Simulation summary

[r2SCAN+U] double perovskite Ba2CoReO6: magnetic moment = 0.2 μB/atom
[r²SCAN] Sr2Fe(CN)2 in Amm2, #38: atomic volume = 16 Å^3/atom
[r2SCAN+U] CrSi2O6 in C2, #5: E_f = -2.7 eV/atom
[r²SCAN] CsMn2Bi2 in C2/m, #12: maximum on-site magnetic moment = 4.22 Bohr magnetons, magnetization = 0.00 T, abs(P(EF)) = 0.0 %, energy by which FM order is favored over the best competing order = -34 meV per magnetic atom
[r2SCAN+rVV10] NaRhS2 in P63/mmc, #194: magnetic moment = 0.0 μB/atom
[r²SCAN] Ta3W2Si3B in P63/mcm, #193: atomic volume = 14 Å^3/atom
[r²SCAN] NaGaH3 in P21/c, #14: atomic volume = 14 Å^3/atom
[GGA-PBE] Ta3Co in I4/mcm, #140: E_f = 0.2 eV/atom
[r2SCAN+D3] Ca(OH)2·H2O in Pm, #6: E_f = -1.7 eV/atom
[r²SCAN] Ta3NbNi2 in F222, #22: magnetic moment = 0.0 μB/atom
[GGA-PBE] Hg3S2F2 in I213, #199: crystallographic density Dx = 7.89 g/cm^3, energy relative to competing phases = -36 meV atom⁻¹, cohesive energy = 2.05 eV/atom; vs experimental value: density 8.68 g/cm³ (powder, X-ray density)
[r²SCAN] PdPb5Bi4 in I-4, #82: theoretical band gap = 0.0 eV
[DD-RSH-CAM with spin-orbit coupling] BiSn2Se2I3 in Cmc21, #36: theoretical bandgap difference (lowest direct − fundamental, DD-RSH-CAM) = 0.07 eV
[r²SCAN] Ca2Fe2RuO8 in C2, #5: E_f = -2.0 eV/atom
[r2SCAN+U] Mn2F5 in P-1: shear elastic modulus = 30 GPa, Young's modulus = 78 GPa
[r²SCAN] Sr3N2Te in R3c, #161: atomic volume = 26 Å^3/atom
[r2SCAN+U] Li2Mn3F12 in P-1, #2: maximum on-site magnetic moment = 3.33 Bohr magnetons, magnetization = 0.63 T, energy by which FM order is favored over the best competing order = 3 meV per magnetic atom
[HSE] SrYCuS3 in Cmcm: theoretical minimum direct energy gap = 2.52 eV, crystallographic density Dx = 4.26 g/cm^3, energy relative to competing phases = -49 meV atom⁻¹
[r²SCAN] CaPd4Cd3 in I4/mmm, #139: atomic volume = 18 Å^3/atom
[r2SCAN+D4] (PCl3)(P4O9) in Cm: magnetic moment = 0.0 μB/atom
[r2SCAN+rVV10] V2O5 in C2/m, element: Li: theoretical electronic band gap with the voids filled by Li atoms = 0.00 eV
[r2SCAN+D4] Al2O3 in Cmc21, #36: crystallographic density Dx = 2.60 g/cm^3; vs experimental value: Al2O3 (R-3c): density 3.96 g/cm³ (ceramic, sintered)
[r²SCAN] ZrFeIr4 in I4/mmm: crystallographic density Dx = 17.18 g/cm^3, energy relative to competing phases = 32 meV atom⁻¹, cohesive energy = 7.04 eV/atom, DOS at the Fermi level = 0.51 per eV per atom
[r2SCAN+U] KCo2O4 in I-4, #82: maximum on-site magnetic moment = 2.87 Bohr magnetons, magnetization = 0.10 T, energy by which FM order is favored over the best competing order = -452.4 meV per magnetic atom